At the optB86b-vdW level, Ni$_{2}$Pt$_{3}$RuW$_{2}$ in Fmmm, #69 (remark: doubtful: it includes the strain energy of another functional's geometry) shows a mixing energy relative to WRu$_{2}$Ni and WPt$_{2}$Ni in the P4/mmm structure of -33.78 meV per atom.